formula & symmetry & case & theory & result \\
\hline
K₂MgSiSe₄ & No. 121 & - & r2SCAN+rVV10 & net magnetic moment μ 0.0 μB/atom \\
K₂Tl₄(CO₃)₃ & No. 8 & gap: HSE06, wavelength: 589, thickness: 500 & r2SCAN & theoretical Kane energy parameter of the lowest vertical band-to-band transition 0.18 eV \\